DFT results

| crystal | symmetry | case | method | remark | formation energy E_f [eV] |
|---|---|---|---|---|---|
| orthorhombic Sr2HgP2 (strontium mercury phosphide) | Cmc2_1 | V_Sr[0] defect (5-fold site), 30-atom cell, chemical potentials of the pure elements | PET-MAD-S 1.6+D3(BJ) (machine-learned potential) | - | 4.50 |
| rhombohedral Cd4SSe2Te | R3m | V_Cd[0] defect (site 5 of 8), 48-atom cell, chemical potentials of the pure elements | GGA-PBEsol | - | 3.29 |
| tetragonal lithium nitridovanadate | P4_2/nmc | neutral vanadium-on-Li antisite defect (next to 4 Li, 4 N and 2 V), 48-atom cell, chemical potentials of the pure elements | GGA-PBEsol | - | 1.75 |
| Nb2SC MAX phase | P63/mmc | neutral N interstitial, 32-atom cell, from the pure elements | GGA-PBEsol | - | 2.26 |
| rhombohedral Nb3W intermetallic | R-3m | W_Nb[0] defect, Nb-rich limit, 32-atom supercell | OFR2 | doubtful: it includes the strain energy of another functional's geometry | 0.01 |
| trigonal Pt2Se3Te | P3m1 | Te_Pt[0] defect (site 4 of 4), 36-atom cell, chemical potentials of the pure elements | rVV10 | - | 1.38 |
| ZrP | R3m | neutral P vacancy (site 2 of 2), 28-atom cell, P-rich | HSE06 hybrid DFT | doubtful: it includes the strain energy of another functional's geometry | 4.03 |
| triclinic Ag2CuPO4 | P1 | V_Cu[0] defect, 32-atom cell, chemical potentials of the pure elements | GGA-PBEsol | doubtful: the cell isn't fully relaxed | 0.61 |
| triclinic CuZn2P2O8 | P-1 | V_O[0] defect (site 3 of 4), 26-atom cell, chemical potentials of the pure elements | AM05 | doubtful: it includes the strain energy of another functional's geometry | 4.05 |
| monoclinic TiNbSi4 (titanium niobium silicide) | C2/m | V_Si[0] defect (next to 1 Nb, 4 Si and 3 Ti), 36-atom cell, chemical potentials of the pure elements | BEEF-vdW | doubtful: it includes the strain energy of another functional's geometry | 0.53 |
| tetragonal MgYSn2 intermetallic | I-42m | Y_Mg[0] defect, 32-atom cell, chemical potentials of the pure elements | PET-OMAD-S (machine-learned potential) | - | -0.81 |
| trigonal Ba3ZrTi2O9 (barium zirconium titanium oxide) | P-3m1 | F_i[0] defect, 30-atom cell, chemical potentials of the pure elements | GGA-PBEsol | - | 1.88 |
| orthorhombic Ru7IrSi8 (ruthenium iridium silicide) | Fmmm | Ir_Si[0] defect (next to 8 Ru), 32-atom cell, chemical potentials of the pure elements | r2SCAN meta-GGA | - | 2.69 |
| hexagonal Ca6NiAs2 (calcium nickel arsenide) | P-62m | V_As[0] defect, 27-atom cell, chemical potentials of the pure elements | r2SCAN+rVV10 | - | 3.78 |
| triclinic Hf2Zr2N3 (hafnium zirconium nitride) | P-1 | V_N[0] defect (next to 3 Hf and 3 Zr), 28-atom cell, chemical potentials of the pure elements | HSE06 hybrid DFT | doubtful: it includes the strain energy of another functional's geometry | 3.59 |
| MnFePt2Ni12 | P4/mmm | neutral H interstitial, 32-atom cell, from the pure elements | r2SCAN meta-GGA | doubtful: it includes the strain energy of another functional's geometry | 0.22 |
| MgZrPdCu | F-43m | neutral Pd-on-Mg antisite, 32-atom cell, from the pure elements | r2SCAN+SOC | doubtful: it includes the strain energy of another functional's geometry | 0.08 |
| trigonal HfZr3Se6Te2 | P3m1 | Se_i[0] defect, 36-atom cell, chemical potentials of the pure elements | r2SCAN+D3(BJ) | - | 1.60 |
| hexagonal Hf6GaBi2 intermetallic | P-62m | V_Bi[0] defect, 27-atom cell, chemical potentials of the pure elements | r2SCAN meta-GGA | - | 3.72 |
| rhombohedral In3Ga4P4As3 | R3m | V_Ga[0] defect (next to 1 As and 3 P), 42-atom cell, chemical potentials of the pure elements | r2SCAN meta-GGA | doubtful | 4.32 |
| NaAlP2S6 | Fdd2 | neutral Li interstitial, 40-atom cell, from the pure elements | SevenNet-0 (machine-learned potential) | - | -2.09 |
| TaNb14Sn | P4/mmm | neutral Nb vacancy (site 1 of 5), 32-atom cell, from the pure elements | PET-OMAD-S (machine-learned potential) | - | 2.66 |
| monoclinic Ga6As5Sb | Pm | Cu_i[0] defect, 48-atom cell, chemical potentials of the pure elements | GGA-PBEsol | doubtful | 1.50 |
| CaPd2In7 | I4/mmm | neutral Ca-on-Pd antisite, 30-atom cell, from the pure elements | vdW-DF-cx | doubtful: it includes the strain energy of another functional's geometry | 1.88 |
| InSnSe3 | P-1 | neutral Se vacancy (next to 2 In and 1 Sn), 30-atom cell, from the pure elements | DFT-LDA | doubtful: it includes the strain energy of another functional's geometry | 1.06 |
| monoclinic Mg2Y3Au3Zn intermetallic | Cm | Y_Mg[0] defect, 27-atom cell, chemical potentials of the pure elements | HSE06 hybrid DFT | doubtful: it includes the strain energy of another functional's geometry | 0.47 |
| monoclinic In5Ga3TeSe7 | Pm | V_Se[0] defect (site 3 of 7), 32-atom cell, chemical potentials of the pure elements | rVV10 | - | 2.05 |
| NbWS3Se | - | neutral S-on-Se antisite in a sheet, 36-atom cell, from the pure elements | rMS-RPBEl | doubtful: it includes the strain energy of another functional's geometry | -0.28 |
| orthorhombic Mg2OS | Pmmn | Mg_i[0] defect, 32-atom cell, chemical potentials of the pure elements | OFR2 | doubtful: it includes the strain energy of another functional's geometry | 5.54 |
| tetragonal Mg2TiSn intermetallic | P4/mmm | V_Sn[0] defect, 32-atom cell, chemical potentials of the pure elements | HSE06 hybrid DFT | doubtful: it includes the strain energy of another functional's geometry | 2.88 |
| monoclinic Pd2Te3Se | P2_1 | V_Pd[0] defect (next to 2 Se and 4 Te), 24-atom cell, chemical potentials of the pure elements | HSE06 hybrid DFT | doubtful: it includes the strain energy of another functional's geometry | 0.83 |
| hexagonal YScB4 (yttrium scandium boride) | P6/mmm | Y_Sc[0] defect, 24-atom cell, chemical potentials of the pure elements | r2SCAN meta-GGA | - | 1.12 |